Simulation summary

A (110) film of BaCa2Mg (about 12 Å thick (on the ordered crystal's own axes), with Li for the outermost Ca) was studied in HSEsol, where its calculated band gap Eg equals 0.00 eV.
A (11-20)-oriented surface of CaZrO3 in R3c (film 5.6 angstroms in thickness) was studied in HSEsol, where its calculated band gap Eg equals 4.88 eV.
A (100)-oriented surface of RuPS in P2_1/c (film 10.7 angstroms in thickness) was studied in HSE06 hybrid DFT, where its calculated band gap Eg equals 0.95 eV.
ordered CuAlSTe0.75Se0.25 in Pm was studied in HSE06 hybrid DFT, where its calculated band gap Eg equals 1.09 eV.